r2SCAN gives tetragonal Mo₄MnSiB₂ (space group I4/mcm) an elastic shear modulus of 150 GPa, a Young's modulus of 378 GPa, a negative ratio of transverse to axial strain of 0.26, a crystallographic density D_x of 8.37 g/cc, a bulk modulus of elasticity of 265 GPa and a universal elastic anisotropy index of 0.28.
r²SCAN + SOC predicts that monoclinic silver dimolybdate has a spin splitting of the valence band of 0.00 meV, a spin-splitting coefficient α_VB of 0.00 eV Å, a SOC-induced conduction-band spin splitting of 0.00 meV and a conduction-band spin-splitting coefficient α of 0.00 eV Å.
r²SCAN+rVV10 gives orthorhombic K₂Pd₃ThS₆ (space group Fmmm) a mean Bader charge on potassium atoms of 0.86 e, a mean Bader charge on palladium atoms of 0.26 e, a mean Bader charge on thorium atoms of 2.29 e and a mean Bader charge on sulfur atoms of -0.80 e.
r2SCAN gives monoclinic PdGe₁₄Si₁₇ (space group Pm) a Pd–Si nearest-neighbor distance of 2.31 Å, a smallest silicon–silicon separation d_min of 2.35 Å and a Ge–Si nearest-neighbor distance of 2.38 Å.
r2SCAN gives Y2HfO5 (space group Pnma) an elastic modulus c11 of 246 GPa, an elastic modulus c12 of 119 GPa, an elastic modulus c13 of 94.9 GPa, an elastic modulus c22 of 253 GPa, an elastic modulus c23 of 130 GPa and an elastic modulus c33 of 258 GPa.
r2SCAN predicts that Mg2ZnGa2 (space group Amm2) has an EFG V_zz (Zn) of 5.11 ×10²¹ V/m², a Zn-site field-gradient asymmetry parameter of 0.40, an unsigned quadrupole coupling constant (QCC) of Zn of 15.1 MHz and a highest ν_NQR(Zn) of 4.39 MHz.
r2SCAN gives tetragonal LaMgAl₃ (space group I4̄m2) a bare conduction-electron plasma energy E_p of 3.24 eV, a minimum principal-axis bare plasma energy ħω_p,min of 3.15 eV, a lowest plasmon energy of 12.85 eV, a plasmonic figure of merit −ε′/ε″ at 633 nm of 0.03, an absorptance averaged over the solar spectrum in the opaque limit of 39 % and a visible light transmittance of a 10 nm film of 18 %.
r2SCAN predicts that monoclinic TiP₄O₁₂ (space group C2/c) has a compression modulus of 29 GPa.
r²SCAN+U gives trigonal Ag₂MnF₆ (space group P3̄) a valence band effective density of states N_v at 300 K of 8.8e+20 cm^-3, a splitting between the top valence band and the next same-spin band of 0.01 eV and an absolute VBM↑–VBM↓ separation of 0.04 eV.
r2SCAN predicts that triclinic K₂PbSi₄O₁₀ (space group P1̄) has a formation energy per atom of -2.70 eV per atom.
r2SCAN predicts that orthorhombic V₆W₅Mo (space group Immm) has a cell volume per atom of 14.4 A^3/atom.
r2SCAN gives trigonal Tl₂Sn₂Si₂O₇ (space group P3̄m1) an EFG V_zz (Tl) of 4.26 ×10²¹ V/m², a Tl-site field-gradient asymmetry parameter of 0.00, an EFG V_zz (Sn) of -24.2 ×10²¹ V/m², a Sn-site field-gradient asymmetry parameter of 0.00, an EFG V_zz (Si) of 2.62 ×10²¹ V/m² and a Si-site field-gradient asymmetry parameter of 0.00.
r²SCAN shifted to the HSE06 gap gives orthorhombic Sr₃ZnAl₄O₁₀ (space group Pca2₁) a direct-transition absorption onset at α = 1 × 10⁴ cm⁻¹ of 5.57 eV, a calculated optical absorption onset relative to E_g of 0.18 eV, a direct-transition absorption onset at α = 10 × 10⁴ cm⁻¹ of 6.74 eV, a coefficient of direct absorption for 589 nm light of 0.00 per μm and a theoretical maximum power conversion efficiency of a 0.5 μm thick solar cell from direct absorption of 0.0 %.
r²SCAN+rVV10 predicts that C15H11NO (space group P-1) has an elastic modulus c24 of 2.5 GPa, an elastic modulus c25 of 0.4 GPa, an elastic modulus c26 of -6.9 GPa, an elastic modulus c34 of -2.5 GPa, an elastic modulus c35 of -3.3 GPa and an elastic modulus c36 of 1.9 GPa.
r2SCAN predicts that hexagonal YPt₃Ga₂ (space group P6₃/mmc) has an elastic modulus c11 of 263 GPa, an elastic modulus c12 of 145 GPa, an elastic modulus c13 of 102 GPa, an elastic modulus c33 of 192 GPa and an elastic modulus c44 of 59.9 GPa.
r2SCAN predicts that rhombohedral Y₄Mg₃Al (space group R3̄m) has an ω_p of 2.79 eV, an rms electron group velocity at E_F of 3.04 ×10⁵ m/s, a ρλ of 20.2 ×10⁻¹⁶ Ω m², a minimum plasma frequency of 2.52 eV, a ħω_p (max) of 2.91 eV and a resistivity–mean free path product along the best axis of 18.5 ×10⁻¹⁶ Ω m².